{"compound": "clean In0.5Ga0.5As(110) slab", "system": "surface Ga atom (bonded to 3 As, and to O of the adsorbate; 0.6 Å below the adsorbate-free surface's top heavy atom) beside intact adsorbed iPrOH, surface concentration Γ = 0.69 nm⁻²", "method": "r2SCAN+rVV10", "remark": "the alloy is an ordered stand-in", "shortest bond length Ga-As [Å]": 2.45, "longest bond length Ga-As [Å]": 2.47, "bond length Ga-O (to the adsorbate) [Å]": 2.06}